Calculated properties

- Cd2Se4Sn in I-4, wavelength: 589: HSE06 with independent particles ion-clamped IPA dielectric constant computed on HSE06 bands 6.54
- bismuth trisulfide in R-3m, wavelength: 589: HSE06 with independent particles ion-clamped IPA dielectric constant computed on HSE06 bands 12.22; vs experiment: Bi2S3 (orthorhombic, Pnma): electronic permittivity = 10.9